rev-vdW-DF2 gives SiI2OC(CH3)(CHC(CH3)(O)) adsorbed on Ru/Si-terminated CsCl-type RuSi(110) a net charge of the adsorbed species by Bader analysis of -0.24 e, an adsorption-induced work function shift Δφ for a surface area of 1.7 nm² per adsorbate of -0.60 eV and a largest harmonic frequency of the adsorbed species of 3059 1/cm.
LAK on r²SCAN geometries gives a Zn atom (bonded to 4 O at 1.93 to 2.06 Å) in amorphous indium gallium zinc oxide with an atomic ratio of In:Ga:Zn = 3:1:2 (defect-free, quenched sample 3) (remark: such values missed their lab check; a learned potential made the glass) a zinc-67 quadrupolar coupling C_Q of 29.3 MHz.
r²SCAN ΔSCF on HSE06 geometries predicts that an O atom (bonded to 1 C at 1.45 Å and 1 Si at 1.62 Å with an angle of 126°; 0.6 Å into the amorphous SiO2 from the interface at the C face (000-1) of 4H-SiC) in a stack of SiO2 on 4H-SiC(0001) and (000-1) (remark: atoms' shifts narrowly missed their lab check; one small model of the interface) has a ΔE_B(O 1s) referenced to the average line position inside the a-SiO2 layer of -0.39 eV.
r²SCAN+rVV10 predicts that a C atom (bonded to H, N and 2 C; one of 2 alike) of intact adsorbed SiH3(NiPr2) on pristine NiSi(010) in the Pnma setting with b as the smallest lattice parameter (coverage 0.89 per nm²) (remark: the thin slab distorts; the surface is metastable, as it has a lower form) has a bonded C–H distance of 1.09 Å, a bonded C–N distance of 1.52 Å, an internuclear distance of the carbon-carbon bond of 1.52 Å and a height h above the top non-H atom of the adsorbate-free slab of 2.8 Å.